KYCu2Sb2 [No. 164]
functional: r²SCAN+rVV10
imaginary part of the interband dielectric function at 0.5 eV: 1.3
imaginary part of the interband dielectric function at 0.75 eV: 0.23
imaginary part of the interband dielectric function at 1 eV: 0.94
imaginary part of the interband dielectric function at 1.25 eV: 2.9
imaginary part of the interband dielectric function at 1.5 eV: 5.5
imaginary part of the interband dielectric function at 2 eV: 15

YSc2SnN [No. 123]
functional: r²SCAN
imaginary part of the interband dielectric function at 3 eV: 13
imaginary part of the interband dielectric function at 5 eV: 9.5

MoP4 [No. 15]
functional: r²SCAN
imaginary part of the interband dielectric function at 0.5 eV: 1.8
imaginary part of the interband dielectric function at 0.75 eV: 4.3
imaginary part of the interband dielectric function at 1 eV: 4.3
imaginary part of the interband dielectric function at 1.25 eV: 5.3
imaginary part of the interband dielectric function at 1.5 eV: 10
imaginary part of the interband dielectric function at 2 eV: 15

LaRhZnSi2 [I-4m2]
functional: r²SCAN
imaginary part of the interband dielectric function at 0.5 eV: 39
imaginary part of the interband dielectric function at 0.75 eV: 37
imaginary part of the interband dielectric function at 1 eV: 30
imaginary part of the interband dielectric function at 1.25 eV: 17
imaginary part of the interband dielectric function at 1.5 eV: 17
imaginary part of the interband dielectric function at 2 eV: 15

Ca6PtZn5 [No. 65]
functional: r²SCAN
imaginary part of the interband dielectric function at 0.5 eV: 52
imaginary part of the interband dielectric function at 0.75 eV: 21
imaginary part of the interband dielectric function at 1 eV: 11
imaginary part of the interband dielectric function at 1.25 eV: 7.1
imaginary part of the interband dielectric function at 1.5 eV: 5.4
imaginary part of the interband dielectric function at 2 eV: 4.2

Sc4Au3Ge [No. 166]
functional: r²SCAN
imaginary part of the interband dielectric function at 3 eV: 13
imaginary part of the interband dielectric function at 5 eV: 10

Zr2O [No. 164]
functional: r²SCAN
imaginary part of the interband dielectric function at 0.5 eV: 16
imaginary part of the interband dielectric function at 0.75 eV: 22
imaginary part of the interband dielectric function at 1 eV: 20
imaginary part of the interband dielectric function at 1.25 eV: 20
imaginary part of the interband dielectric function at 1.5 eV: 22
imaginary part of the interband dielectric function at 2 eV: 18

CoSn4 [No. 152]
functional: r²SCAN
imaginary part of the interband dielectric function at 0.5 eV: 55
imaginary part of the interband dielectric function at 0.75 eV: 49
imaginary part of the interband dielectric function at 1 eV: 52
imaginary part of the interband dielectric function at 1.25 eV: 49
imaginary part of the interband dielectric function at 1.5 eV: 53
imaginary part of the interband dielectric function at 2 eV: 45

Li2Ta3N5 [No. 12]
functional: r²SCAN
imaginary part of the interband dielectric function at 3 eV: 4.8
imaginary part of the interband dielectric function at 5 eV: 6.4

La2Ir2Ge2C [No. 12]
functional: r²SCAN
imaginary part of the interband dielectric function at 3 eV: 12
imaginary part of the interband dielectric function at 5 eV: 9.7

Sc3PSe2 [No. 71]
functional: r²SCAN
imaginary part of the interband dielectric function at 3 eV: 5.3
imaginary part of the interband dielectric function at 5 eV: 7.6

BaPt4B [P6/mmm]
functional: r²SCAN
imaginary part of the interband dielectric function at 0.5 eV: 36
imaginary part of the interband dielectric function at 0.75 eV: 31
imaginary part of the interband dielectric function at 1 eV: 31
imaginary part of the interband dielectric function at 1.25 eV: 32
imaginary part of the interband dielectric function at 1.5 eV: 31
imaginary part of the interband dielectric function at 2 eV: 19